{"compound": "α-quartz SiO2", "space_group": "P3221", "system": "N on O's site next to interstitial Li, charge 0", "method": "DFT-r2SCAN", "O Bader charge (one atom, 3.2 Å from the defect center) [e]": -1.62, "mean QTAIM charge q(Si) of 2 atoms 3.4 Å from the centre of the defect [e]": 3.23, "O Bader charge (one atom, 3.6 Å from the defect center) [e]": -1.62, "Si Bader charge (one atom, 3.6 Å from the defect center) [e]": 3.23, "O Bader charge (one atom, 3.8 Å from the defect center) [e]": -1.62}